TlO3Cl in R3m, No. 160 by r2SCAN -> average volume per atom 17 Å^3/atom
iron molybdenum boride FeMo3B4 in Pm, No. 6 by PBEsol -> average volume per atom 10 Å^3/atom
Ti2CAs in R-3m, No. 166 by r2SCAN -> average volume per atom 13 Å^3/atom
Ga4Ta3NbO16 in C2 by HSE06 -> average volume per atom 11 Å^3/atom
Ca-Li-In compound Ca10LiIn in P-1, No. 2 by PET-OMat-S (machine-learned potential) -> average volume per atom 38 Å^3/atom
Ta-Nb-W-Mo compound TaNb2WMo4 in P2/m, No. 10 by PET-OMat-S (machine-learned potential) -> average volume per atom 17 Å^3/atom
Cu2Ta3NbSb6 in Fmm2 by PBEsol -> average volume per atom 19 Å^3/atom
hafnium titanium nitride HfTiN2 in P-3m1, No. 164 by PBEsol -> average volume per atom 10 Å^3/atom